{"formula": "Ir(CH2CHCH2)(CO)3(ads) → Ir(CH2CCH2)(CO)3(ads) + H(ads) on Ir(211) at a H precoverage of 5.5 nm⁻²", "case": "1.82 nm² cell", "xc": "r2SCAN+rVV10//rev-vdW-DF2", "remark": "the same calculation in rev-vdW-DF2 missed its lab check on clean surfaces' barriers", "transition-state level on the energy profile, with the gas-phase reactant as zero [eV]": -3.57, "ΔEa,app (covered − clean), with gas-phase reference states [eV]": 1.13}
{"formula": "N2H4(ads) → NH2NH(ads) + H(ads) on Rh(211) at a Cl precoverage of 5.6 nm⁻²", "case": "1.07 nm² cell", "xc": "rev-vdW-DF2", "remark": "this method missed its lab check on clean surfaces' barriers; the layer rearranges into a higher form than its reference, and a lower one may exist; any barrier to entering the layer is left out", "transition-state level on the energy profile, with the gas-phase reactant as zero [eV]": -0.79}
{"formula": "loss of one H atom from adsorbed CH3CH(CH3)OH to the Ru(0001) surface, leaving CH3CH(CH3)O* and H*, at a CH3 precoverage of 5.9 per nm²", "case": "1.02 nm² cell", "xc": "rev-vdW-DF2", "remark": "this method missed its lab check on clean surfaces' barriers; any barrier to entering the layer is left out", "transition-state level on the energy profile, with the gas-phase reactant as zero [eV]": -0.06}